Formula	Symmetry	Method	Net moment [μB/atom]
C$_8$H$_{16}$CuN$_4$O$_2$	P$\bar{1}$, #2	r2SCAN+rVV10	0.00
CeNiC2	Amm2	r2SCAN meta-GGA	0.00
RbLaPuCl$_6$	P$\bar{3}$1c, #163	r2SCAN+U	0.67
La$_6$PtAg	I4/mmm, #139	r2SCAN meta-GGA	0.00
EuTiF$_6$	Fm$\bar{3}$m, #225	r2SCAN meta-GGA	0.88
Cu$_6$TaO$_8$	F222, #22	r2SCAN+U	0.07
CuAl(SO4)2Cl·14H2O	P-1	r2SCAN+U+rVV10	0.02
Na$_3$Bi$_3$PaSe$_8$	R$\bar{3}$m, #166	r2SCAN+rVV10	0.00
Sc$_6$Zr$_2$Ag	P$\bar{6}$2m, #189	r2SCAN meta-GGA	0.15
AcCrRuO$_6$	C2, #5	r2SCAN+U	0.00
Na$_3$Ag$_2$Cl$_6$	R$\bar{3}$m, #166	r2SCAN+rVV10	0.09
AgMoTeO$_6$	P$\bar{3}$1c, #163	r2SCAN meta-GGA	0.00
SrLaCrSnO6	Pc	r2SCAN+U	0.30
Y$_4$CoSn	C2/c, #15	r2SCAN meta-GGA	0.00
Fe$_2$Co$_2$Pt$_3$	Cmmm, #65	r2SCAN meta-GGA	1.63
Sc$_4$HfAl$_2$	R$\bar{3}$m, #166	r2SCAN meta-GGA	0.00